| formula | symmetry | case | theory | remark | result |
|---|---|---|---|---|---|
| Zr4AuGaN2 | P-6m2 | neutral Ga vacancy, 32-atom cell | r2SCAN | - | mean density of states in a window of roughly ±0.4 eV centred on E_F 0.545 states/eV per atom |
| 211 MAX phase V2AlC | - | manganese-for-vanadium substitution, 1/16 substitution | PBEsol | - | mean density of states in a window of roughly ±0.4 eV centred on E_F 0.579 states/eV per atom |
| hexagonal Sc6MnAs2 | P-62m | neutral oxygen in an interstitial position, 27-atom supercell | PBEsol+U | - | mean density of states in a window of roughly ±0.4 eV centred on E_F 0.820 states/eV per atom |
| inverse trirutile WV2O6 | - | tantalum-for-vanadium substitution, 1/8 substitution | r²SCAN+rVV10 | - | mean density of states in a window of roughly ±0.4 eV centred on E_F 0.291 states/eV per atom; DOS spin polarization near E_F 94.67 %; total spin moment m_s of the cell 16 μB; largest local magnetic moment (spin contribution) 1.724 μB |
| Hf3Te2 | I4/mmm | Ti substituting for Hf (10-fold site), 6.67% Ti | N12 | - | mean density of states in a window of roughly ±0.4 eV centred on E_F 0.629 states/eV per atom |
| trigonal HfNb2C3 | P-3m1 | tantalum-for-niobium substitution, 1/8 substitution | r2SCAN | - | mean density of states in a window of roughly ±0.4 eV centred on E_F 0.287 states/eV per atom |
| monoclinic TaMo2S3Se3 | Cm | - | vdW-DF3-opt2 | - | mean density of states in a window of roughly ±0.4 eV centred on E_F 0.375 states/eV per atom |
| hexagonal Mg4IrPdIn2 | P-6m2 | - | PBEsol | - | mean density of states in a window of roughly ±0.4 eV centred on E_F 0.441 states/eV per atom |
| rhombohedral Pt3Ag5 | R-3m | - | r²SCAN+D3(BJ) | - | mean density of states in a window of roughly ±0.4 eV centred on E_F 0.371 states/eV per atom |
| EuCu3Mn4O12 | Im-3 | Fe substituting for Mn, 1 in 8 | r2SCAN | not the ground state | mean density of states in a window of roughly ±0.4 eV centred on E_F 0.363 states/eV per atom; DOS spin polarization near E_F 67.39 %; total spin moment m_s of the cell 44.96 μB; largest local magnetic moment (spin contribution) 6.041 μB |
| Si8CGe7 | Cm | - | HSE06 | - | mean density of states in a window of roughly ±0.4 eV centred on E_F 0.028 states/eV per atom |
| rhombohedral BaPtAl2 | R3m | - | rev-vdW-DF2 | - | mean density of states in a window of roughly ±0.4 eV centred on E_F 0.657 states/eV per atom |